Calculated properties

crystal  space group  case  functional  remark  result
orthorhombic Cd₄SeS₃  Pmn2₁, #31  self-trapped electron polaron  r2SCAN+rVV10  no self-trapped carrier was found  self-trapping energy 0.00 eV
Sr3Al2As4  C2/c  self-trapped hole  r2SCAN+rVV10  no self-trapped carrier was found  self-trapping energy 0.00 eV
tetragonal BiAl₂Sb  I-42d, #122  self-trapped electron polaron  r2SCAN+rVV10  no self-trapped carrier was found  self-trapping energy 0.00 eV
triclinic C₃₂H₂₈F₆N₈O₄Zn  P-1, #2  self-trapped hole polaron  r2SCAN+rVV10  -  self-trapping energy 0.46 eV; energy level above the valence band maximum 1.06 eV; lattice distortion energy 0.60 eV
monoclinic Cu₂P₇  C2/m, #12  self-trapped electron polaron  r2SCAN  no self-trapped carrier was found  self-trapping energy 0.00 eV
brownmillerite GaScSr₂O₅  -  self-trapped electron polaron  r2SCAN  -  self-trapping energy 0.18 eV; level position below the CBM 2.00 eV; lattice distortion energy 1.82 eV
monoclinic Zr₂HfCa₃N₆  C2/m, #12  self-trapped hole polaron  r2SCAN  no self-trapped carrier was found  self-trapping energy 0.00 eV
monoclinic IrSb₂  P2₁/c, #14  self-trapped hole polaron  r2SCAN  no self-trapped carrier was found  self-trapping energy 0.00 eV